Compound  Case  Functional  Remark  ¹⁷O quadrupole coupling C_Q (eQV_zz/h) [MHz]
amorphous form of InGaZnO₄  O atom (bonded to 2 Ga and 2 Zn; 3.61 Å from the defect) at interstitial H (charge -1; as a hydroxyl; nearest metals Ga at 2.3 Å, Ga at 2.4 Å, Ga at 2.7 Å, Zn at 2.7 Å and Zn at 2.7 Å)  HSE06 on r²SCAN geometries  such values missed their lab check; a learned potential made the glass; the structure isn't a minimum in HSE06; it may ionize in a larger cell; metals trap two of the electrons, and in HSE06 such forms are almost never as stable as charge +1; includes a lasting rearrangement of the glass; the sign means little, as η is near 1  -3.38